First-principles data

PBE+D4 gives a sheet of δ-GaSe in P63mc (2 layers) an IP of 5.5 eV. Experiment gives GaSe (phase not stated) an ionisation energy of 5.4 eV.
PET-OMat-S (machine-learned potential) gives ScAlP$_2$ (11$\bar{2}$0) in P3m1 (slab thickness = 6.0 Å) a surface formation energy of 0.7 J m-2.
GW (G₀W₀@PBE) gives Al$_2$O$_3$ in R$\bar{3}$ a calculated band gap E$_g$ of 8.3 eV. In the lab, Al2O3 (phase not stated) shows a band gap of 8.8 eV.
GGA-PBE predicts that a neutral nitrogen vacancy in TiHfCN in P4/mmm (+0.5% biaxial epitaxial strain on (001) (ordered-phase indexing), 32-atom simulation cell, elemental phases as reference) has an energy of formation of 3.5 eV.